{"formula": "VRu2Be", "sg": "P4/mmm", "xc": "r2SCAN meta-GGA", "volume per atom [A^3/atom]": 12}
{"formula": "NiV2S6", "sg": "C2/m", "xc": "r2SCAN+rVV10", "3d orbital population per Ni atom (occupied states)": 8.6, "DOS-weighted average of E − EF over occupied Ni 3d states [eV]": -2.21, "3d orbital population per V atom (occupied states)": 3.8, "DOS-weighted average of E − EF over occupied V 3d states [eV]": -2.79, "3p orbital population per S atom (occupied states)": 4.4, "DOS-weighted average of E − EF over occupied S 3p states [eV]": -3.47}
{"formula": "RaTe3", "sg": "P-421m", "xc": "r2SCAN+rVV10", "mh* (ab plane) [m0]": 1.6, "mh* along c [m0]": 2.8}
{"formula": "Mn3Cu4Ge2", "sg": "P-62m", "xc": "r2SCAN meta-GGA", "worst-axis ρ0λ [×10⁻¹⁶ Ω m²]": 21.9, "spin polarisation of the current [%]": 44}